We ran HSE06 on r²SCAN geometries on one Rh interstitial in carbon-doped oxide (SiCOH) with one in four bridges being CH2 (mean over cells' lowest sites) (remark: not checked against measurements; the glass is a bond-switching model; inside a band) and found that its (+3/+2) triple donor level above the valence band is -0.64 eV. When the band of the up-and-down vibration of H bonded to three Mo (mixed with the in-plane vibration of H bonded to three Mo; one mode per cell) at the reacting site before the step SiH3* → SiH2* + H* (earlier: SiH4 dissociates at its bond to H) on pristine Mo(110) slab (1.1 nm² cell) is calculated with r²SCAN+rVV10, the contribution of the assigned motion to the band is 63 %. We ran LC-ωPBE-D3(BJ)/SMD//B3LYP-D4 on the wet-etch step in which HF2⁻(aq) cleaves the Si-Si bond of SiF3-SiF3 (cluster model of Si) (3 further explicit waters, etchant at 1 mol/L, associative path) (remark: this method missed its lab check; in ωB97M-V/SMD it lies below a neighboring minimum, so is no barrier from that side) and found that its Gibbs free energy of the fourth transition state (2 H transfers) relative to the separated reactants at 25 °C is -39.5 kJ mol⁻¹. We ran PBEsol on HSE06 geometries on a Cu(Y) center in cubic yttrium oxide [Ia-3] (charge +1, spin 1/2, on the Y site with 6 O at a mean 2.28 Å, about C1 symmetry) and found that its sum of Cu atomic spin populations is 0.01 electrons, its sum of O atomic spin populations is 1.01 electrons and its sum of Y atomic spin populations is -0.02 electrons.